DFT results

tetragonal Mn-Ni-Al compound Mn$_{3}$Ni$_{4}$Al (No. 139); r2SCAN; average Mn Bader charge: 0.59 e; average Ni Bader charge: -0.87 e; average Al Bader charge: 1.71 e
orthorhombic ScGaGe (scandium gallium germanide) (No. 65); r2SCAN; DOS at E$_{F}$: 0.42 per eV per atom
H5As3O10 (P-1); r2SCAN+rVV10; formation enthalpy: -1.20 eV/atom; vs measured: (As2O5)3(H2O)5 (phase not stated): formation enthalpy -4248.4 kJ/mol (298 K)
Zr3Rh (I-42m); r2SCAN; average Zr Bader charge: 0.80 e; average Rh Bader charge: -2.41 e
CaLa2Al (P4/mmm); r2SCAN; crystal density: 4.08 g/cm³
tetragonal Th-Zn-Ga compound ThZn$_{4}$Ga$_{3}$ (No. 123); r2SCAN; real part of the dielectric function at 633 nm: 6.5; imaginary dielectric function ε$_{2}$(633 nm): 25
orthorhombic La$_{2}$Rh$_{5}$B$_{4}$ (lanthanum rhodium boride) (No. 69); r2SCAN; average Bader volume per La atom: 19.7 Å3; average Bader volume per Rh atom: 16.4 Å3; average Bader volume per B atom: 8.9 Å3
hexagonal Mg$_{4}$Rh$_{2}$GaSi (magnesium rhodium gallium silicide) (No. 187); r2SCAN; volume-normalized absorption cross section of a small nanosphere in water (400–700 nm): 19 μm²/μm³; volume-normalized absorption cross section of a small nanosphere in water (700–1350 nm): 4.7 μm²/μm³
monoclinic Ba-Pd-Pt compound Ba$_{2}$PdPt$_{2}$ (No. 15); r2SCAN; average Ba Bader charge: 1.23 e; average Pd Bader charge: -0.56 e; average Pt Bader charge: -0.95 e
rhombohedral Nb$_{2}$Fe$_{3}$Ge (niobium iron germanide) (No. 166); r2SCAN; average Nb Bader charge: 0.83 e; average Fe Bader charge: -0.29 e; average Ge Bader charge: -0.78 e
CuCrHfS4 (Imma); r2SCAN; shear modulus μ: 42.1 GPa; Young's modulus E: 110 GPa; ν: 0.30; crystal density: 5.38 g/cm³; bulk modulus B: 92.0 GPa; universal anisotropy index (5G_V/G$_{R}$ + K$_{V}$/K$_{R}$ − 6): 0.20
trigonal ZnBeSe$_{2}$ (zinc beryllium selenide) (No. 156); r2SCAN; effective hole mass parallel to the ab plane: 0.73 m_e; c-axis hole effective mass: 1.6 m_e